Simulation summary

[HSE06 hybrid DFT] RbAgGeF6 [F-43m]: volume = 18 Å³/atom